We ran r2SCAN+D4 on LuSeI in Pmmn and found that its density ρ is 6.16 g/cm³ and its energy above the lowest-energy combination of other phases is -8 meV/atom.
We ran r2SCAN+rVV10 on LiSnBr3 in R3c and found that its density ρ is 4.22 g/cm³ and its atomization energy per atom is 3.08 eV atom⁻¹.
We ran r2SCAN+rVV10 on Cs3Pb2Br2Cl5 in I4/mmm and found that its density ρ is 4.20 g/cm³, its energy above the lowest-energy combination of other phases is 14 meV/atom and its atomization energy per atom is 3.32 eV atom⁻¹.
We ran r2SCAN on Ti2TaAu in P4/mmm and found that its density ρ is 11.52 g/cm³ and its DOS at EF is 0.941 per eV per atom.
We ran r2SCAN+rVV10 on TlBaSe2 in I-42m and found that its density ρ is 6.94 g/cm³, its energy above the lowest-energy combination of other phases is 24 meV/atom and its atomization energy per atom is 3.85 eV atom⁻¹.
We ran r2SCAN on Sr3CaNb2O9 in P-3c1 and found that its density ρ is 5.06 g/cm³, its energy above the lowest-energy combination of other phases is 11 meV/atom and its atomization energy per atom is 6.29 eV atom⁻¹.
When Ni4Ge3P9 in R3 is calculated with r2SCAN, the density ρ is 4.92 g/cm³, the energy above the lowest-energy combination of other phases is 32 meV/atom, the atomization energy per atom is 4.09 eV atom⁻¹ and the DOS at EF is 0.36 per eV per atom.
We ran r2SCAN on Ca4MgSi2N6 in C2/m and found that its density ρ is 3.07 g/cm³ and its atomization energy per atom is 5.03 eV atom⁻¹.